- V2MnRu (space group P4/mmm): DFT (r2SCAN) magnetisation 0.051 T, spin polarisation at Fermi level 25 %
- GdIG (Gd₃Fe₅O₁₂): r2SCAN+U magnetisation 0.77 T; vs measured: saturation magnetisation 0.754 T (garnet, 20 K)
- Rb₂U₂VS₆ (space group C2/m): r2SCAN+rVV10 magnetisation 0.27 T, spin polarisation at Fermi level 100 %
- SrCuRuO₆ (space group C2): DFT (r2SCAN) magnetisation 0.097 T
- LiPu2Br6 (space group P-31m): r2SCAN+rVV10 magnetisation 0.44 T, spin polarisation at Fermi level 100 %
- Tl₂PbNi₂O₆ (space group C2/m): r2SCAN+U magnetisation 0.21 T, spin polarisation at Fermi level -5 %
- PtAlRhO₆ (space group P3̄1c): DFT (r2SCAN) magnetisation 0.26 T, spin polarisation at Fermi level -90 %
- BaAc₂Mn₂O₇ (space group I4/mmm): r2SCAN+U magnetisation 0.55 T, spin polarisation at Fermi level 100 %
- Mn₂NiRh₉ (space group P4/mmm): DFT (r2SCAN) magnetisation 0.19 T, spin polarisation at Fermi level -8 %
- Sc₄AuC₂S (space group P6̄m2): DFT (r2SCAN) magnetisation 0.051 T, spin polarisation at Fermi level 38 %
- Li₃Cr₂PuSe₆ (space group C2/m): DFT (r2SCAN) magnetisation 0.53 T
- Cs₃U₂O₇ (space group Cmcm): r2SCAN+U magnetisation 0.050 T
- ZrMnNi (space group Amm2): DFT (r2SCAN) magnetisation 0.66 T, spin polarisation at Fermi level -12 %
- Hf₆MnSi₂ (space group P6̄2m): DFT (r2SCAN) magnetisation 0.17 T, spin polarisation at Fermi level 35 %
- Co₇Sn₈ (space group P2/m): DFT (r2SCAN) magnetisation 0.28 T, spin polarisation at Fermi level -6 %
- NiCo2IrSe8 (space group P2/m): DFT (r2SCAN) magnetisation 0.063 T, spin polarisation at Fermi level 54 %